First-principles data

1. K₂PaWO₆ (Fm3̄m): DFT-HSE06 maximum absolute site-projected moment within W spheres 0.49 μ_B, maximum absolute site-projected moment within Pa spheres 0.10 μ_B
2. CrH₂Br₆ (C2/c): DFT-HSE06 maximum absolute site-projected moment within Cr spheres 2.87 μ_B, maximum absolute site-projected moment within Br spheres 0.32 μ_B
3. CaZnFe(AsO₄)₂(O₂) (P1̄): DFT-HSE06 maximum absolute site-projected moment within Fe spheres 4.00 μ_B, maximum absolute site-projected moment within O spheres 0.35 μ_B
4. CaCu₃Rh₄O₁₂ (Im3̄): DFT-HSE06 maximum absolute site-projected moment within Rh spheres 0.51 μ_B